Calculated properties

Formula  Symmetry  Method  Directionally averaged hole effective mass (harmonic mean) [m₀]
I2Te  P42/mnm, tetragonal  rSCAN  0.842